Calculated properties

[transition-state theory on r2SCAN+rVV10] isolated Ta adatom at a close-packed step edge of Cu(100) (remark: this method missed its lab check on barriers; the adatom is metastable, as it's lower once it enters or rearranges the surface; functionals disagree on its spin): hop-over (roll-over) step-descent rate per path at 25 °C = 7.9e-13 s⁻¹, hop-over (roll-over) step-descent rate per path at 100 °C = 7.1e-08 s⁻¹, hop-over (roll-over) step-descent rate per path at 250 °C = 0.032 s⁻¹, hop-over (roll-over) step-descent rate per path at 400 °C = 43 s⁻¹
[transition-state theory on PBEsol with r2SCAN+rVV10's prefactor] a single Ag adatom at an A step (with a square microfacet) of Zn(0001) (remark: the same calculation in r2SCAN+rVV10 missed its lab check on barriers; only a scale, as the barrier is under 3 kT): hop-over (roll-over) step-descent rate per path at 25 °C = 2e+11 s⁻¹, hop-over (roll-over) step-descent rate per path at 100 °C = 3e+11 s⁻¹, hop-over (roll-over) step-descent rate per path at 250 °C = 4.7e+11 s⁻¹, hop-over (roll-over) step-descent rate per path at 400 °C = 6e+11 s⁻¹
[transition-state theory on PBEsol with r2SCAN+rVV10's prefactor] isolated Cr adatom at a close-packed step edge of Ag(100) (remark: the same calculation in r2SCAN+rVV10 missed its lab check on barriers): hop-over (roll-over) step-descent rate per path at 25 °C = 0.28 s⁻¹, hop-over (roll-over) step-descent rate per path at 100 °C = 120 s⁻¹, hop-over (roll-over) step-descent rate per path at 250 °C = 120000 s⁻¹, hop-over (roll-over) step-descent rate per path at 400 °C = 5.8e+06 s⁻¹
[transition-state theory on RPBE with r2SCAN+rVV10's prefactor] isolated Al adatom at a close-packed step edge of Pt(100) (remark: the same calculation in r2SCAN+rVV10 missed its lab check on barriers): hop-over (roll-over) step-descent rate per path at 25 °C = 1.6e-07 s⁻¹, hop-over (roll-over) step-descent rate per path at 100 °C = 0.0015 s⁻¹, hop-over (roll-over) step-descent rate per path at 250 °C = 49 s⁻¹, hop-over (roll-over) step-descent rate per path at 400 °C = 15000 s⁻¹
[transition-state theory on PBEsol] a single Pt adatom at an A step (with a square microfacet) of Pd(111) (remark: the same calculation in r2SCAN+rVV10 missed its lab check on barriers; the adatom is metastable, as it's lower once it enters or rearranges the surface): hop-over (roll-over) step-descent rate per path at 25 °C = 0.60 s⁻¹, hop-over (roll-over) step-descent rate per path at 100 °C = 190 s⁻¹, hop-over (roll-over) step-descent rate per path at 250 °C = 140000 s⁻¹, hop-over (roll-over) step-descent rate per path at 400 °C = 5.2e+06 s⁻¹
[transition-state theory on PBEsol with r2SCAN+rVV10's prefactor] a single Ni adatom at a close-packed step of Ir(100) (remark: the same calculation in r2SCAN+rVV10 missed its lab check on barriers; functionals disagree on its spin): hop-over (roll-over) step-descent rate per path at 25 °C = 4.1e-08 s⁻¹, hop-over (roll-over) step-descent rate per path at 100 °C = 0.00044 s⁻¹, hop-over (roll-over) step-descent rate per path at 250 °C = 17 s⁻¹, hop-over (roll-over) step-descent rate per path at 400 °C = 5900 s⁻¹
[transition-state theory on PBEsol] Ti monomer at a B step, the kind with triangular microfacets, on Ti(0001) (remark: the same calculation in r2SCAN+rVV10 missed its lab check on barriers; functionals disagree on its spin): hop-over (roll-over) step-descent rate per path at 25 °C = 5.2e-11 s⁻¹, hop-over (roll-over) step-descent rate per path at 100 °C = 1.9e-06 s⁻¹, hop-over (roll-over) step-descent rate per path at 250 °C = 0.29 s⁻¹, hop-over (roll-over) step-descent rate per path at 400 °C = 220 s⁻¹
[transition-state theory on r2SCAN+rVV10 with RPBE's prefactor] a single Ta adatom at a close-packed step of Ni(100) (remark: this method missed its lab check on barriers; the adatom is metastable, as it's lower once it enters or rearranges the surface): hop-over (roll-over) step-descent rate per path at 25 °C = 6e-22 s⁻¹, hop-over (roll-over) step-descent rate per path at 100 °C = 3.5e-15 s⁻¹, hop-over (roll-over) step-descent rate per path at 250 °C = 1.8e-07 s⁻¹, hop-over (roll-over) step-descent rate per path at 400 °C = 0.0034 s⁻¹
[transition-state theory on RPBE with PBEsol's prefactor] isolated Ir adatom at a close-packed step edge of Nb(110) (remark: the same calculation in r2SCAN+rVV10 missed its lab check on barriers; the adatom is metastable, as it's lower once it enters or rearranges the surface; the slab's magnetism may be an artefact): hop-over (roll-over) step-descent rate per path at 25 °C = 6.3e-12 s⁻¹, hop-over (roll-over) step-descent rate per path at 100 °C = 3e-07 s⁻¹, hop-over (roll-over) step-descent rate per path at 250 °C = 0.063 s⁻¹, hop-over (roll-over) step-descent rate per path at 400 °C = 56 s⁻¹
[transition-state theory on r2SCAN+rVV10 with PBEsol's prefactor] isolated Zr adatom at a close-packed step edge of V(110) (remark: this method missed its lab check on barriers; the search for paths was incomplete; the program warned about an electronic state): hop-over (roll-over) step-descent rate per path at 25 °C = 3.5e-18 s⁻¹, hop-over (roll-over) step-descent rate per path at 100 °C = 3.3e-12 s⁻¹, hop-over (roll-over) step-descent rate per path at 250 °C = 2.2e-05 s⁻¹, hop-over (roll-over) step-descent rate per path at 400 °C = 0.13 s⁻¹
[transition-state theory on RPBE] single Al adatom at a close-packed step of fcc Co(100) (remark: the same calculation in r2SCAN+rVV10 missed its lab check on barriers): hop-over (roll-over) step-descent rate per path at 25 °C = 3.6 s⁻¹, hop-over (roll-over) step-descent rate per path at 100 °C = 1000 s⁻¹, hop-over (roll-over) step-descent rate per path at 250 °C = 640000 s⁻¹, hop-over (roll-over) step-descent rate per path at 400 °C = 2.3e+07 s⁻¹
[transition-state theory on r2SCAN+rVV10 with PBEsol's prefactor] isolated Zn adatom at a close-packed step edge of Rh(100) (remark: this method missed its lab check on barriers; the program warned about an electronic state; the slab's magnetism may be an artefact): hop-over (roll-over) step-descent rate per path at 25 °C = 0.0018 s⁻¹, hop-over (roll-over) step-descent rate per path at 100 °C = 2.3 s⁻¹, hop-over (roll-over) step-descent rate per path at 250 °C = 7700 s⁻¹, hop-over (roll-over) step-descent rate per path at 400 °C = 700000 s⁻¹